Simulation summary

Calculations on an O atom (neighbours Zn at 1.94 Å (which has 3 O), Zn at 1.96 Å (4 O), Zn at 1.97 Å (4 O), Zn at 2.06 Å (4 O); 3.21 Å from the defect) at an O vacancy (charge +1; the missing O was bonded to 4 Zn; nearest metals Zn at 1.8 Å, Zn at 2.0 Å, Zn at 2.2 Å, Zn at 2.7 Å and Zn at 3.6 Å) in amorphous gallium zinc oxide with an atomic Ga:Zn ratio of 1:5 with LAK on r2SCAN geometries (remark: not checked against measurements; a learned potential made the glass; this form is never the stable one in HSE06) yield a ¹⁷O isotropic hyperfine coupling constant of -38.3 MHz, an oxygen-17 principal hyperfine parameter A of smallest magnitude of -29.7 MHz, a principal ¹⁷O HFCC (middle in magnitude) of -29.9 MHz and a principal ¹⁷O hyperfine coupling constant of largest magnitude of -55.3 MHz.

With LAK on r2SCAN geometries, we obtain for an O atom (neighbours Ga at 1.80 Å (which has 3 O), Ga at 1.83 Å (4 O), Zn at 2.00 Å (4 O); 2.49 Å from the defect) at an O vacancy (charge +1; the missing O was bonded to 3 Ga; nearest metals Ga at 1.8 Å, Ga at 2.0 Å, Ga at 2.4 Å, Ga at 2.8 Å and Zn at 3.4 Å) in InGaZnO$_{4}$ (amorphous, quench rate = 3 K/ps) (remark: not checked against measurements; a learned potential made the glass; this form is never the stable one in HSE06) a ¹⁷O isotropic hyperfine coupling constant of -39.3 MHz, an oxygen-17 principal hyperfine parameter A of smallest magnitude of -26.0 MHz, a principal ¹⁷O HFCC (middle in magnitude) of -26.6 MHz and a principal ¹⁷O hyperfine coupling constant of largest magnitude of -65.3 MHz.

With HSE06 on r2SCAN geometries, we obtain for an O atom (neighbours Ga at 1.85 Å (which has 4 O), Ga at 1.87 Å (4 O), Ga at 1.88 Å (3 O); 3.3 Å from the defect) at an O vacancy holding one H (charge 0; as H on metal; the missing O was bonded to 3 Ga; nearest metals Ga at 1.7 Å, Ga at 1.7 Å, Ga at 2.0 Å, Ga at 3.3 Å and Zn at 3.4 Å) in amorphous gallium zinc oxide with an atomic Ga:Zn ratio of 2:1 (remark: not checked against measurements; a learned potential made the glass; this form is never the stable one in HSE06) a ¹⁷O isotropic hyperfine coupling constant of -49.8 MHz, an oxygen-17 principal hyperfine parameter A of smallest magnitude of -44.1 MHz, a principal ¹⁷O HFCC (middle in magnitude) of -44.4 MHz and a principal ¹⁷O hyperfine coupling constant of largest magnitude of -60.8 MHz.

Calculations on an O atom (neighbours Zn at 2.02 Å (which has 5 O), Zn at 2.06 Å (5 O), In at 2.11 Å (4 O), In at 2.16 Å (6 O); 2.62 Å from the defect) at interstitial H (charge 0; as H on metal; nearest metals Zn at 1.9 Å, In at 2.0 Å, Ga at 2.6 Å, In at 2.9 Å and Zn at 3.0 Å) in amorphous In-Ga-Zn oxide (In:Ga:Zn = 3:1:2) with LAK on r2SCAN geometries (remark: a learned potential made the glass; the structure isn't a minimum in HSE06; this form is never the stable one in HSE06) yield a ¹⁷O isotropic hyperfine coupling constant of -22.4 MHz, an oxygen-17 principal hyperfine parameter A of smallest magnitude of -1.6 MHz, a principal ¹⁷O HFCC (middle in magnitude) of -2.1 MHz and a principal ¹⁷O hyperfine coupling constant of largest magnitude of -63.3 MHz.

Calculations on an O atom (neighbours In at 2.06 Å (which has 6 O), In at 2.07 Å (6 O), In at 2.14 Å (4 O); 3.14 Å from the defect) at an O vacancy holding one H (charge 0; as H on metal; the missing O was bonded to 2 In and 1 Ga; nearest metals In at 2.0 Å, In at 2.1 Å, In at 3.4 Å, In at 3.5 Å and In at 3.7 Å) in amorphous indium gallium oxide with an atomic In:Ga ratio of 3:1 with HSE06 on r2SCAN geometries (remark: not checked against measurements; a learned potential made the glass; this form is never the stable one in HSE06) yield a ¹⁷O isotropic hyperfine coupling constant of -59.5 MHz, an oxygen-17 principal hyperfine parameter A of smallest magnitude of -44.3 MHz, a principal ¹⁷O HFCC (middle in magnitude) of -44.3 MHz and a principal ¹⁷O hyperfine coupling constant of largest magnitude of -89.9 MHz.

With HSE06 on r2SCAN geometries, we obtain for an O atom (neighbours Ga at 1.83 Å (which has 3 O), In at 2.22 Å (5 O), In at 2.26 Å (6 O); 3.17 Å from the defect) at an O vacancy (charge +1; the missing O was bonded to 2 Ga and 1 Zn; nearest metals Ga at 1.8 Å, Ga at 1.8 Å, Zn at 2.7 Å, Ga at 3.5 Å and Zn at 3.5 Å) in amorphous In-Ga-Zn oxide (In:Ga:Zn = 2:3:1) (remark: not checked against measurements; a learned potential made the glass; this form is never the stable one in HSE06) a ¹⁷O isotropic hyperfine coupling constant of -25.1 MHz, an oxygen-17 principal hyperfine parameter A of smallest magnitude of 0.3 MHz, a principal ¹⁷O HFCC (middle in magnitude) of -0.7 MHz and a principal ¹⁷O hyperfine coupling constant of largest magnitude of -75.0 MHz.

With HSE06 on r2SCAN geometries, we obtain for an O atom (neighbours Ga at 1.87 Å (which has 3 O), Zn at 1.91 Å (4 O), Zn at 1.98 Å (4 O), In at 2.44 Å (6 O); 3.86 Å from the defect) at an O vacancy (charge +1; the missing O was bonded to 1 In and 2 Ga; nearest metals In at 2.1 Å, Ga at 2.2 Å, Ga at 2.4 Å, Ga at 3.2 Å and In at 3.8 Å) in amorphous oxide with a metal composition of In:Ga:Zn = 3:2:1 (remark: not checked against measurements; a learned potential made the glass; this form is never the stable one in HSE06) a ¹⁷O isotropic hyperfine coupling constant of -39.2 MHz, an oxygen-17 principal hyperfine parameter A of smallest magnitude of -29.8 MHz, a principal ¹⁷O HFCC (middle in magnitude) of -30.3 MHz and a principal ¹⁷O hyperfine coupling constant of largest magnitude of -57.6 MHz.

Calculations on an O atom (neighbours Ga at 1.83 Å (which has 4 O), Ga at 1.86 Å (3 O), In at 2.15 Å (6 O); 2.68 Å from the defect) at an O vacancy (charge +1; the missing O was bonded to 3 Ga; nearest metals Ga at 1.8 Å, Ga at 2.2 Å, Ga at 2.2 Å, Ga at 2.7 Å and Ga at 3.4 Å) in amorphous indium gallium oxide with an atomic In:Ga ratio of 1:5 with HSE06 on r2SCAN geometries (remark: not checked against measurements; a learned potential made the glass; this form is never the stable one in HSE06) yield a ¹⁷O isotropic hyperfine coupling constant of -74.8 MHz, an oxygen-17 principal hyperfine parameter A of smallest magnitude of -63.8 MHz, a principal ¹⁷O HFCC (middle in magnitude) of -64.5 MHz and a principal ¹⁷O hyperfine coupling constant of largest magnitude of -96.1 MHz.

Calculations on an O atom (neighbours Ga at 1.87 Å (which has 4 O), Zn at 1.95 Å (4 O), Zn at 2.06 Å (4 O), Zn at 2.31 Å (4 O); 2.41 Å from the defect) at interstitial H (charge 0; as H on metal; nearest metals Zn at 1.7 Å, In at 2.2 Å, Zn at 2.4 Å, Zn at 2.6 Å and Zn at 3.2 Å) in amorphous oxide with a metal composition of In:Ga:Zn = 1:1:2 with HSE06 on r2SCAN geometries (remark: a learned potential made the glass; the structure isn't a minimum in HSE06; this form is never the stable one in HSE06) yield a ¹⁷O isotropic hyperfine coupling constant of -45.9 MHz, an oxygen-17 principal hyperfine parameter A of smallest magnitude of -23.9 MHz, a principal ¹⁷O HFCC (middle in magnitude) of -24.1 MHz and a principal ¹⁷O hyperfine coupling constant of largest magnitude of -89.8 MHz.

Calculations on an O atom (neighbours Ga at 1.86 Å (which has 3 O), Ga at 1.89 Å (4 O), Ga at 2.00 Å (4 O); 2.86 Å from the defect) at an O vacancy (charge +1; the missing O was bonded to 1 In and 2 Ga; nearest metals Ga at 1.5 Å, Ga at 2.1 Å, In at 2.2 Å, Ga at 3.4 Å and Ga at 3.4 Å) in amorphous indium gallium oxide with an atomic In:Ga ratio of 1:2 with DFT-r2SCAN (remark: not checked against measurements; a learned potential made the glass; this form is never the stable one in HSE06) yield a ¹⁷O isotropic hyperfine coupling constant of -33.5 MHz, an oxygen-17 principal hyperfine parameter A of smallest magnitude of -17.6 MHz, a principal ¹⁷O HFCC (middle in magnitude) of -18.3 MHz and a principal ¹⁷O hyperfine coupling constant of largest magnitude of -64.6 MHz.

Calculations on an O atom (neighbours Zn at 1.97 Å (which has 3 O), Zn at 1.99 Å (4 O), Zn at 2.00 Å (4 O), In at 2.34 Å (5 O); 2.97 Å from the defect) at an O vacancy (charge +1; the missing O was bonded to 1 In and 2 Zn; nearest metals Zn at 1.7 Å, Zn at 1.9 Å, In at 2.1 Å, Zn at 3.4 Å and Zn at 3.5 Å) in amorphous In-Zn oxide (In:Zn = 1:1) with HSE06 on r2SCAN geometries (remark: not checked against measurements; a learned potential made the glass; this form is never the stable one in HSE06) yield a ¹⁷O isotropic hyperfine coupling constant of -13.5 MHz, an oxygen-17 principal hyperfine parameter A of smallest magnitude of -5.9 MHz, a principal ¹⁷O HFCC (middle in magnitude) of -6.0 MHz and a principal ¹⁷O hyperfine coupling constant of largest magnitude of -28.7 MHz.

With DFT-r2SCAN, we obtain for an O atom (neighbours Zn at 2.05 Å (which has 5 O), In at 2.17 Å (4 O), In at 2.22 Å (4 O), In at 2.23 Å (5 O); 1.99 Å from the defect) at an O vacancy (charge +1; the missing O was bonded to 2 In and 1 Zn; nearest metals In at 1.6 Å, Zn at 2.1 Å, In at 2.5 Å, In at 2.6 Å and Zn at 2.7 Å) in amorphous indium zinc oxide with an atomic In:Zn ratio of 5:1 (remark: not checked against measurements; a learned potential made the glass; it may ionize in a larger cell; this form is never the stable one in HSE06) a ¹⁷O isotropic hyperfine coupling constant of -88.0 MHz, an oxygen-17 principal hyperfine parameter A of smallest magnitude of -72.0 MHz, a principal ¹⁷O HFCC (middle in magnitude) of -73.0 MHz and a principal ¹⁷O hyperfine coupling constant of largest magnitude of -118 MHz.

Calculations on an O atom (neighbours Ga at 1.87 Å (which has 3 O), Ga at 1.88 Å (4 O), Ga at 2.09 Å (5 O); 2.49 Å from the defect) at an O vacancy (charge +1; the missing O was bonded to 3 Ga and 1 Zn; nearest metals Ga at 1.7 Å, Ga at 2.1 Å, Ga at 2.1 Å, Zn at 2.7 Å and Ga at 3.5 Å) in amorphous gallium zinc oxide with an atomic Ga:Zn ratio of 5:1 with DFT-r2SCAN (remark: not checked against measurements; a learned potential made the glass; this form is never the stable one in HSE06) yield a ¹⁷O isotropic hyperfine coupling constant of -57.7 MHz, an oxygen-17 principal hyperfine parameter A of smallest magnitude of -46.8 MHz, a principal ¹⁷O HFCC (middle in magnitude) of -47.0 MHz and a principal ¹⁷O hyperfine coupling constant of largest magnitude of -79.3 MHz.

With HSE06 on r2SCAN geometries, we obtain for an O atom (neighbours Ga at 1.82 Å (which has 3 O), Ga at 1.86 Å (4 O), Zn at 2.00 Å (4 O); 2.88 Å from the defect) at an O vacancy holding one H (charge 0; as H on metal; the missing O was bonded to 1 Ga and 2 Zn; nearest metals Zn at 1.5 Å, Zn at 2.1 Å, Ga at 2.7 Å, Ga at 3.0 Å and Ga at 3.4 Å) in amorphous gallium zinc oxide with an atomic Ga:Zn ratio of 1:1 (remark: not checked against measurements; a learned potential made the glass; this form is never the stable one in HSE06) a ¹⁷O isotropic hyperfine coupling constant of -47.8 MHz, an oxygen-17 principal hyperfine parameter A of smallest magnitude of -32.0 MHz, a principal ¹⁷O HFCC (middle in magnitude) of -32.1 MHz and a principal ¹⁷O hyperfine coupling constant of largest magnitude of -79.2 MHz.

Calculations on an O atom (neighbours Ga at 1.86 Å (which has 4 O), Zn at 1.99 Å (4 O), Zn at 2.08 Å (4 O), Zn at 2.15 Å (3 O); 3.47 Å from the defect) at an O vacancy (charge +1; the missing O was bonded to 4 Zn; nearest metals Zn at 1.8 Å, Zn at 2.4 Å, Zn at 2.5 Å, Zn at 2.5 Å and Ga at 3.2 Å) in amorphous Ga-Zn oxide (Ga:Zn = 1:2) with HSE06 on r2SCAN geometries (remark: not checked against measurements; a learned potential made the glass; this form is never the stable one in HSE06) yield a ¹⁷O isotropic hyperfine coupling constant of -63.7 MHz, an oxygen-17 principal hyperfine parameter A of smallest magnitude of -57.8 MHz, a principal ¹⁷O HFCC (middle in magnitude) of -57.9 MHz and a principal ¹⁷O hyperfine coupling constant of largest magnitude of -75.4 MHz.

With LAK on r2SCAN geometries, we obtain for an O atom (neighbours Zn at 1.93 Å (which has 4 O), Zn at 1.93 Å (3 O), Zn at 1.95 Å (4 O), Zn at 2.06 Å (4 O); 3.12 Å from the defect) at an O vacancy (charge +1; the missing O was bonded to 1 In and 2 Zn; nearest metals Zn at 1.9 Å, Zn at 1.9 Å, In at 2.1 Å, Zn at 3.3 Å and Zn at 3.4 Å) in amorphous indium zinc oxide with an atomic In:Zn ratio of 1:2 (remark: not checked against measurements; a learned potential made the glass; this form is never the stable one in HSE06) a ¹⁷O isotropic hyperfine coupling constant of -31.4 MHz, an oxygen-17 principal hyperfine parameter A of smallest magnitude of -21.9 MHz, a principal ¹⁷O HFCC (middle in magnitude) of -22.0 MHz and a principal ¹⁷O hyperfine coupling constant of largest magnitude of -50.2 MHz.

With HSE06 on r2SCAN geometries, we obtain for an O atom (neighbours Zn at 1.98 Å (which has 3 O), Zn at 2.06 Å (4 O), In at 2.16 Å (5 O), Zn at 2.21 Å (4 O); 1.69 Å from the defect) at an O vacancy (charge +1; the missing O was bonded to 1 In and 3 Zn; nearest metals Zn at 1.6 Å, In at 2.1 Å, Zn at 2.1 Å, Zn at 2.5 Å and Zn at 3.1 Å) in amorphous indium zinc oxide with an atomic In:Zn ratio of 1:3 (remark: not checked against measurements; a learned potential made the glass; it may ionize in a larger cell; this form is never the stable one in HSE06) a ¹⁷O isotropic hyperfine coupling constant of -75.4 MHz, an oxygen-17 principal hyperfine parameter A of smallest magnitude of -65.2 MHz, a principal ¹⁷O HFCC (middle in magnitude) of -65.7 MHz and a principal ¹⁷O hyperfine coupling constant of largest magnitude of -95.3 MHz.

With HSE06 on r2SCAN geometries, we obtain for an O atom (neighbours Ga at 1.82 Å (which has 3 O), Zn at 1.89 Å (5 O), Zn at 1.93 Å (4 O); 2.41 Å from the defect) at an O vacancy (charge +1; the missing O was bonded to 1 In, 2 Ga and 1 Zn; nearest metals Ga at 1.8 Å, In at 1.9 Å, Ga at 2.1 Å, Zn at 2.5 Å and Zn at 3.5 Å) in amorphous oxide with a metal composition of In:Ga:Zn = 1:2:1 (remark: not checked against measurements; a learned potential made the glass; this form is never the stable one in HSE06) a ¹⁷O isotropic hyperfine coupling constant of -31.7 MHz, an oxygen-17 principal hyperfine parameter A of smallest magnitude of -21.2 MHz, a principal ¹⁷O HFCC (middle in magnitude) of -21.4 MHz and a principal ¹⁷O hyperfine coupling constant of largest magnitude of -52.6 MHz.

Calculations on an O atom (neighbours Zn at 2.03 Å (which has 4 O), Ga at 2.14 Å (4 O), In at 2.20 Å (4 O), In at 2.26 Å (6 O); 2.7 Å from the defect) at an O vacancy (charge +1; the missing O was bonded to 2 In and 1 Ga; nearest metals Ga at 1.8 Å, In at 2.0 Å, In at 2.9 Å, In at 3.3 Å and Zn at 3.3 Å) in amorphous oxide with a metal composition of In:Ga:Zn = 3:1:1 with LAK on r2SCAN geometries (remark: not checked against measurements; a learned potential made the glass; this form is never the stable one in HSE06) yield a ¹⁷O isotropic hyperfine coupling constant of -164 MHz, an oxygen-17 principal hyperfine parameter A of smallest magnitude of -145 MHz, a principal ¹⁷O HFCC (middle in magnitude) of -145 MHz and a principal ¹⁷O hyperfine coupling constant of largest magnitude of -203 MHz.

With DFT-r2SCAN, we obtain for an O atom (neighbours Ga at 1.88 Å (which has 4 O), In at 2.11 Å (6 O), In at 2.12 Å (6 O); 2.48 Å from the defect) at an O vacancy (charge +1; the missing O was bonded to 1 In, 2 Ga and 1 Zn; nearest metals Ga at 1.8 Å, Ga at 1.9 Å, In at 2.2 Å, Zn at 2.2 Å and In at 3.7 Å) in amorphous oxide with a metal composition of In:Ga:Zn = 2:1:1 (remark: not checked against measurements; a learned potential made the glass; this form is never the stable one in HSE06) a ¹⁷O isotropic hyperfine coupling constant of -64.1 MHz, an oxygen-17 principal hyperfine parameter A of smallest magnitude of -51.7 MHz, a principal ¹⁷O HFCC (middle in magnitude) of -52.1 MHz and a principal ¹⁷O hyperfine coupling constant of largest magnitude of -88.3 MHz.

Calculations on an O atom (neighbours Zn at 1.89 Å (which has 4 O), In at 2.05 Å (5 O), In at 2.13 Å (5 O); 2.7 Å from the defect) at an O vacancy (charge +1; the missing O was bonded to 3 In and 1 Zn; nearest metals Zn at 1.8 Å, In at 2.2 Å, In at 2.3 Å, In at 2.5 Å and In at 3.6 Å) in amorphous oxide with a metal composition of In:Ga:Zn = 5:1:3 with HSE06 on r2SCAN geometries (remark: not checked against measurements; a learned potential made the glass; it may ionize in a larger cell; this form is never the stable one in HSE06) yield a ¹⁷O isotropic hyperfine coupling constant of -37.1 MHz, an oxygen-17 principal hyperfine parameter A of smallest magnitude of -31.8 MHz, a principal ¹⁷O HFCC (middle in magnitude) of -32.4 MHz and a principal ¹⁷O hyperfine coupling constant of largest magnitude of -47.2 MHz.

With DFT-r2SCAN, we obtain for an O atom (neighbours Ga at 1.81 Å (which has 3 O), Ga at 1.96 Å (5 O), In at 2.19 Å (5 O); 3.11 Å from the defect) at an O vacancy (charge +1; the missing O was bonded to 1 In and 2 Ga; nearest metals Ga at 1.8 Å, Ga at 1.9 Å, In at 2.3 Å, In at 3.5 Å and Ga at 3.6 Å) in amorphous indium gallium oxide with an atomic In:Ga ratio of 1:1 (remark: not checked against measurements; a learned potential made the glass; this form is never the stable one in HSE06) a ¹⁷O isotropic hyperfine coupling constant of -36.9 MHz, an oxygen-17 principal hyperfine parameter A of smallest magnitude of -26.9 MHz, a principal ¹⁷O HFCC (middle in magnitude) of -27.4 MHz and a principal ¹⁷O hyperfine coupling constant of largest magnitude of -56.3 MHz.

Calculations on an O atom (neighbours Zn at 1.95 Å (which has 3 O), Zn at 1.95 Å (4 O), Zn at 1.96 Å (4 O), Zn at 2.18 Å (5 O); 3.51 Å from the defect) at an O vacancy (charge +1; the missing O was bonded to 4 Zn; nearest metals Zn at 2.0 Å, Zn at 2.1 Å, Zn at 2.2 Å, Zn at 3.2 Å and Zn at 3.3 Å) in amorphous oxide with a metal composition of In:Ga:Zn = 1:1:4 with DFT-r2SCAN (remark: not checked against measurements; a learned potential made the glass; this form is never the stable one in HSE06) yield a ¹⁷O isotropic hyperfine coupling constant of -37.6 MHz, an oxygen-17 principal hyperfine parameter A of smallest magnitude of -29.3 MHz, a principal ¹⁷O HFCC (middle in magnitude) of -29.4 MHz and a principal ¹⁷O hyperfine coupling constant of largest magnitude of -54.0 MHz.

Calculations on an O atom (neighbours Ga at 1.83 Å (which has 4 O), Zn at 1.97 Å (4 O), In at 2.16 Å (4 O); 4.45 Å from the defect) at an O vacancy holding one H (charge 0; as H on metal; the missing O was bonded to 1 In, 1 Ga and 2 Zn; nearest metals Ga at 1.6 Å, Zn at 1.9 Å, In at 2.6 Å, Zn at 2.6 Å and Zn at 3.6 Å) in amorphous oxide with a metal composition of In:Ga:Zn = 1:3:2 with LAK on r2SCAN geometries (remark: not checked against measurements; a learned potential made the glass; it may ionize in a larger cell; this form is never the stable one in HSE06) yield a ¹⁷O isotropic hyperfine coupling constant of -81.0 MHz, an oxygen-17 principal hyperfine parameter A of smallest magnitude of -70.0 MHz, a principal ¹⁷O HFCC (middle in magnitude) of -71.0 MHz and a principal ¹⁷O hyperfine coupling constant of largest magnitude of -102 MHz.